1. a-HfO$_{2}$ (6.7 OH/nm²), reaction O-H* + InMe3 → O-InMe2* + CH4 (InMe3 = trimethylindium) at a full inhibitor layer of butanethiol (bound by BuSH + OH* → C4H9S* + H2O; 3.3 per nm²), 1.19 nm² cell: rev-vdW-DF2//r2SCAN+rVV10 (remark: not checked against measurements; one patch of a glass that a learned potential made) ΔE‡ relative to the separated reactants -0.14 eV, activation energy E$_{a}$ referenced to the adsorbed state 0.64 eV, ΔE‡ shift of the TS level by the inhibitor (inhibited − uninhibited, best site on each) 0.42 eV, ΔE, separated reactants → adsorbed products -1.99 eV, net reaction energy with reactants and products at infinite separation -1.86 eV